First-principles data

Q: What does HSE06 give for Cs2Cu2SnTe4 (C222)?
A: The computed minimum direct energy gap is 0.852 eV and the median photon energy of the optical transitions is 4.907 eV.